DFT results

With r2SCAN+rVV10, we obtain for C9H11ClCuN6 in Pmn21 an energy of formation of -0.10 eV per atom.